Task: estimate the r2SCAN result for hexagonal Ag3F4 (P63/m, No. 176).
Answer: net magnetization 0.14 μ_B/atom